When the reaction O-H* + MgCp2 → O-Mg(C5H5)* + CpH (first ligand exchange) on hydroxylated HfO$_2$ (monoclinic) (001), 7.6 bridging OH/nm^2 (periodic surface cell, 1.06 nm²) is calculated with r2SCAN+rVV10, the d(Mg-O) of the new bond, product is 1.95 Å.